Calculated properties

[LAK on r²SCAN geometries] amorphous InGaZnO4 of low density (4.75 g/cm³), Ga atom (bonded to 4 O at 1.78 to 1.86 Å), defect-free, quenched sample 3 (remark: such values missed their lab check; a learned potential made the glass): ⁷¹Ga C_Q = -13.1 MHz